{"formula": "clean RuAl(110)", "case": "Si atom (bonded to H and 3 Cl) of intact adsorbed SiHCl3, coverage 1.00 per nm²", "xc": "r²SCAN ΔSCF on r²SCAN+rVV10 geometries", "remark": "its lab check passed, but had no case like this; at best metastable, as a reacted form is lower", "core-level Si 2p3/2 binding energy (from the Fermi level, calibrated to one measured line) [eV]": 103.02}
{"formula": "P21/c-phase ZrO2 with 6.25% of cation sites La, 3.12% of cation sites Ti and 1.56% of O sites vacant to compensate charge", "case": "stress-free, one quasi-random Zr29La2TiO63 cell", "xc": "r²SCAN+rVV10", "remark": "not checked against measurements", "energy relative to the polar Pca21 phase [meV per formula unit]": -13.7}
{"formula": "the reaction Mo(NH2)Cl4* + H* → Mo(NH2)Cl3* + HCl* on Mo/N-terminated β-Mo2N(001)", "xc": "harmonic transition-state theory on optB88-vdW//rev-vdW-DF2", "remark": "the same calculation in rev-vdW-DF2 missed its lab check on barriers; only an estimate, as no saddle converged", "log10 of the forward rate constant in s⁻¹ (200 °C, per site at unit coverages)": -4.2, "log10 of the forward rate constant in s⁻¹ (300 °C, per site at unit coverages)": -1.0, "log10 of the forward rate constant in s⁻¹ (400 °C, per site at unit coverages)": 1.2, "log10 of the backward rate constant in s⁻¹ (300 °C, per site at unit coverages)": 8.7}
{"formula": "α-cristobalite SiO2(101) with 4.9 single silanols per nm²", "case": "band of the bend of OH bonded to Si (mixed with the motion of the slab's own bonds; the higher in wavenumber of 2 such; one mode per cell) at the reacting site before the step O-H* + Si(nPr)Cl3 → O-Si(nPr)Cl2* + HCl, 1.6 nm² cell", "xc": "r²SCAN+rVV10", "remark": "such values missed their lab check in r2SCAN+rVV10", "harmonic wavenumber [cm-1]": 981}
{"formula": "gas-phase reaction InH2(OiPr) → InH2(OH) + propene", "xc": "transition-state theory on ωB97M-V//PBE0-D3(BJ)", "remark": "not checked against measurements", "log10 of the high-pressure rate constant in s⁻¹ (200 °C)": -14.4, "log10 of the high-pressure rate constant in s⁻¹ (300 °C)": -9.5, "log10 of the high-pressure rate constant in s⁻¹ (400 °C)": -6.0}
{"formula": "antipolar orthorhombic (Pbca) Hf0.5Zr0.5O2 with In on 6.25% of the cation sites and Ta on 6.25% of the cation sites", "case": "stress-free, one quasi-random Hf14Zr14In2Ta2O64 cell", "xc": "r2SCAN", "remark": "not checked against measurements", "energy relative to the polar Pca21 phase [meV per formula unit]": -10.8}
{"formula": "GaP", "sg": "P63mc", "case": "I3 (T2) stacking fault on (0001)", "xc": "PBEsol on r²SCAN geometries", "step in an electron's potential energy across the fault (going towards the cation face) [eV]": 0.009}
{"formula": "reaction Co(CH3C(O)CHC(CH2)O)(acac)2* → Co(acac)2* + CH3C(O)CHC(CH2)O* on Co/Si-terminated CoSi(100)", "case": "acac: acetylacetonate", "xc": "rev-vdW-DF2", "remark": "this method missed its lab check; the barrier may be too low, as DFT didn't follow the whole path; the barrier may be far too high, as the path may not begin at the reactant's lowest pose", "activation barrier from the adsorbed reactant [eV]": 0.86}
{"formula": "gaseous Co(OMe)⁻", "case": "quartet, anion of: methoxocobalt", "xc": "r²SCAN-D4//ωB97X-D3(BJ)", "remark": "the doublet is spin-contaminated, so the true gap may differ much", "electronic energy of the doublet relative to the quartet [eV]": 0.48}
{"formula": "C at the Σ5 (210)[001] symmetric tilt grain boundary in fcc Rh", "case": "one solute atom per 0.81 nm²", "xc": "r2SCAN", "remark": "not checked against measurements; the host has moments that may be an artifact", "free-surface segregation energy from an interstitial site in bulk Rh (negative if bound) (solute at its most stable site on either fracture surface) [eV]": -1.32}
{"formula": "Ru(cyclo[CCHCHCHCH]) adsorbed on Ru(0001) precovered with 3.9 N per nm²", "case": "1.02 nm² cell", "xc": "RPBE//rev-vdW-DF2", "remark": "the same calculation in rev-vdW-DF2 missed its lab check on clean surfaces; the layer rearranges into a higher form than its reference, and a lower one may exist; the search may have missed a lower arrangement of the layer; it binds differently on the clean surface", "change in adsorption energy from the clean surface (positive if weaker) [eV]": 0.31}
{"formula": "an isolated pair of neutral Li and As atoms", "case": "lowest electronic state found, positive if the As end is positive", "xc": "scalar-relativistic r²SCAN", "dipole moment (0.1 Å apart) [D]": -0.42, "dipole moment (0.125 Å apart) [D]": -0.26, "dipole moment (0.15 Å apart) [D]": -0.22, "dipole moment (0.2 Å apart) [D]": -0.33, "dipole moment (0.25 Å apart) [D]": -0.50, "dipole moment (0.3 Å apart) [D]": -0.68}
{"formula": "amorphous InGaZnO_x (In/Ga/Zn molar ratio 2/1/3)", "case": "O atom (bonded to 1 In and 3 Zn at 1.90 to 2.16 Å), defect-free, quenched sample 2", "xc": "LAK on r²SCAN geometries", "remark": "such values missed their lab check; a learned potential made the glass", "quadrupole coupling C_Q of ¹⁷O [MHz]": 3.10}
{"formula": "gas-phase reaction [BH2(NEtMe)]2 → 2 BH2(NEtMe)", "xc": "r²SCAN-D4//PBE0-D3(BJ)", "remark": "not checked against measurements", "dissociation enthalpy at 298 K [kJ/mol]": 78.4}
{"formula": "MoCl5 on 1 ML OH-capped 4H-SiC(0001) (one OH atop each top Si)", "case": "coverage 1.02 per nm², intact", "xc": "r²SCAN+rVV10", "remark": "not checked against measurements; the gap nearly closes, so it's sensitive to the cell and method; an idealized termination", "adsorption energy (negative if bound) [eV]": -0.50}
{"formula": "amorphous Ga2O3", "case": "O atom (bonded to 3 Ga; 3.01 Å from the defect) at interstitial H (charge -1; as H on metal; nearest metals Ga at 1.6 Å, Ga at 2.4 Å, Ga at 2.6 Å, Ga at 2.9 Å and Ga at 2.9 Å)", "xc": "r2SCAN", "remark": "such values missed their lab check; a learned potential made the glass; the structure isn't a minimum in HSE06; usually not the lowest form at this charge", "quadrupole coupling C_Q of ¹⁷O [MHz]": 5.77, "field-gradient asymmetry η": 0.80}